DFT results

Q: What does HSE06 ΔSCF on r2SCAN geometries give for the nearest metal to an H on metal at interstitial H (charge -1) in low-density amorphous InGaZnO4 (5.24 g/cm³) (remark: not checked against measurements; a learned potential made the glass; without the cell's charged background, about 0.2 eV higher per unit of positive charge; some sites aren't minima in HSE06; some sites include a lasting rearrangement of the glass; most sites probably have a lower form)?
A: The average Zn 2p chemical shift at 12 zinc sites from the mean zinc binding energy in the defect-free film is -0.16 eV, the minimum Zn 2p core-level binding-energy shift over 12 Zn sites (relative to the Zn mean in the defect-free film) is -0.58 eV and the Zn 2p BE shift vs. the defect-free film's Zn mean (highest of 12 sites occupied by Zn) is 0.35 eV.